Computed values

Q: What does r2SCAN-D4/SMD//B3LYP-D4 give for the attack of HF(aq) that breaks the Si–N bond of Si(NH2)2(OH)-NHSiH3 (a cluster representing silicon nitride) (associative pathway, 4 additional explicit waters, etchant concentration 1 mol/L) (remark: this method missed its lab check)?
A: The Gibbs free energy of the third intermediate (adduct) relative to the separated reactants at 25 °C is -18.6 kJ mol⁻¹, the G(TS4) − G(separated reactants) for Si-N cleavage at 25 °C is -11.1 kJ mol⁻¹ and the Gibbs free energy change from the separated reactants to the product complex at 25 °C is -78.0 kJ mol⁻¹.

Q: What does r2SCAN-D4/SMD//B3LYP-D4 give for Si–O bond cleavage in the silicon oxynitride cluster model Si(NH2)3-OSiH3 by H2F3⁻ in aqueous solution (associative pathway, 3 additional explicit waters, etchant concentration 1 mol/L) (remark: this method missed its lab check)?
A: The Gibbs free energy of the third intermediate (adduct) relative to the separated reactants at 25 °C is -57.0 kJ mol⁻¹, the ΔG‡ of TS4 measured from the separated reactants at 25 °C (Si–O scission and H transfer) is -13.4 kJ mol⁻¹ and the Gibbs free energy change from the separated reactants to the product complex at 25 °C is -55.7 kJ mol⁻¹.

Q: What does ωB97M-V/SMD//B3LYP-D4 give for the cleavage of the Zr–O bond by aqueous HF2⁻ in the Zr(OH)3-OZr(OH)3 cluster model of ZrO2 (1 M etchant, no further explicit water, pathway beginning with the metal binding the incoming group) (remark: this method missed its lab check; includes the metal's uptake of water; the metal may hold too few waters; with so few waters the separated reactants lie too high, so the etchant seems too reactive; forms with a further bridge, which can be much lower, were left out)?
A: The third-intermediate free energy relative to infinitely separated reactants (non-water ligand added to the metal, bond still intact, T = 25 °C) is -103.5 kJ mol⁻¹, the G(TS4) − G(separated reactants) for Zr-O cleavage at 25 °C is -52.9 kJ mol⁻¹ and the Gibbs free energy change from the separated reactants to the product complex at 25 °C is -65.4 kJ mol⁻¹.

Q: What does r2SCAN-D4/SMD//B3LYP-D4 give for aqueous Si–N bond cleavage in SiF3-NHSi(OH)3 (Si3N4 cluster model) by H2O with the assistance of H3PO4 (associative pathway, 3 additional explicit waters, etchant concentration 1 mol/L) (remark: this method missed its lab check)?
A: The Gibbs free energy of the third intermediate (adduct) relative to the separated reactants at 25 °C is -41.1 kJ mol⁻¹, the ΔG of adduct intermediate IM4 with respect to the separate reactants at 25 °C is -32.7 kJ mol⁻¹, the relative Gibbs energy of intermediate 5 (adduct, 25 °C, separated reactants = 0) is 8.4 kJ mol⁻¹, the TS6 Gibbs energy vs. free reactants (Si-O bond rupture, 25 °C) is 16.3 kJ mol⁻¹, the ΔG(INT6) vs. separated reactants (adduct, 25 °C) is -21.6 kJ mol⁻¹ and the free energy of the seventh TS referenced to infinitely separated reactants (Si–N breaks) at 25 °C is -14.2 kJ mol⁻¹.